Calculated properties

When CdZn5Se3S3 (space group Pmm2) (wavelength: 405, thickness: 500, diameter: 20, bias: 1.2, gap: HSE06, bands: semilocal) is calculated with a photodiode's simulation (drift-diffusion, with HSE06's gap and AMSET on r2SCAN's bands), the quantum efficiency at 405 nm is 95 % and the saturation current density is 7052.8 A/cm².
We ran a photodiode's simulation (drift-diffusion, with HSE06's gap and AMSET on r2SCAN's bands) on HgZn2S3 (mercury zinc sulfide) (space group Imm2) (wavelength: 405, thickness: 500, diameter: 20, bias: 1.2, gap: HSE06, bands: semilocal) and found that its quantum efficiency at 405 nm is 99 % and its saturation current density is 6177.1 A/cm².